Tl$_{2}$Ag$_{3}$(PO$_{4}$)$_{3}$ (C2/c) by r2SCAN shifted to the HSE06 gap => theoretical onset above band gap 0.94 eV, onset of direct absorption at 10 per μm 5.05 eV, direct absorption at 589 nm 0.00 per μm, efficiency of an ideal solar cell 0.5 μm thick by direct absorption 6.3 %
Mg2HfRh4Sn (P4/mmm) by DFT-r2SCAN => mean interband ε2 from 800 to 2500 nm 26
HgBiAs (P3m1) by DFT-HSE06 => theoretical band gap with spin-orbit coupling 0.00 eV
DyFe2Si2 (No. 139) by DFT-r2SCAN => absorption of a small sphere in water (400 to 700 nm) 17 μm²/μm³, absorption of a small sphere in water (700 to 1350 nm) 6.8 μm²/μm³
ordered Hg$_{0.5}$Cd$_{0.5}$Te (Pnma) by r2SCAN+rVV10 => electron mass (along b) 0.11 m_e, electron mass (along a) 0.18 m_e, electron mass (along c) 0.24 m_e
Ti$_{2}$WPd (P4/mmm) by DFT-r2SCAN => plasma frequency 4.93 eV, rms Fermi velocity 4.92 ×10⁵ m/s, resistivity times mean free path 10.5 ×10⁻¹⁶ Ω m², lowest plasma frequency 4.28 eV, highest plasma frequency 6.02 eV, resistivity times mean free path along best axis 7.54 ×10⁻¹⁶ Ω m²
PtAu2Sn2Ge2 (C2/m) by DFT-r2SCAN => elastic constant (C44) 33.6 GPa, elastic constant (C55) 40.5 GPa, elastic constant (C66) 33.5 GPa, elastic constant (C15) -13.1 GPa, elastic constant (C25) 6.9 GPa, elastic constant (C35) -11.0 GPa
K$_{2}$LiBe$_{2}$F$_{7}$ (P$\bar{4}$2$_{1}$m) by r2SCAN shifted to the HSE06 gap => onset of direct absorption at 1 per μm 9.78 eV, theoretical onset above band gap 0.27 eV, onset of direct absorption at 10 per μm 10.36 eV, direct absorption at 589 nm 0.00 per μm, efficiency of an ideal solar cell 0.5 μm thick by direct absorption 0.0 %
ordered GdOI$_{0.5}$Cl$_{0.5}$ (P4mm) by r2SCAN+rVV10 => energy above hull 25 meV/atom, cohesive energy 6.05 eV/atom, density 6.79 g/cm³, formation energy with spin-orbit coupling -3.200 eV/atom
Y$_{4}$GeBiSe$_{2}$ (P2/m) by r2SCAN+rVV10 => volume 26 Å³/atom
VCrPt2 (P4/mmm) by DFT-r2SCAN => magnetisation 0.27 T, spin polarisation at Fermi level -21 %
YPdZn$_{4}$ (F$\bar{4}$3m) by DFT-r2SCAN => absorption of a small sphere in water (400 to 700 nm) 16 μm²/μm³, absorption of a small sphere in water (700 to 1350 nm) 3.4 μm²/μm³